First-principles data

HSE06 ΔSCF on r2SCAN geometries predicts that a Zn atom (with a share of the trapped electrons; neighbours O at 1.90 and 1.94 Å; nearest metal In at 2.61 Å; 2.83 Å from the defect) at an O vacancy holding one H (charge -1; as H on metal; the missing O was bonded to 1 Ga and 2 Zn; nearest metals Ga at 1.6 Å, Zn at 2.4 Å, Zn at 2.8 Å, Zn at 3.3 Å and Ga at 3.3 Å) in low-density a-InGaZnO4 model with ρ = 5.53 g·cm⁻³ (remark: not checked against measurements; a learned potential made the glass; metals trap two of the electrons, and in HSE06 such forms are almost never as stable as charge +1; without the cell's charged background, about 0.2 eV higher per unit of positive charge) has a core-level Zn 2p binding-energy shift (relative to its element's mean in the defect-free film) of 0.44 eV.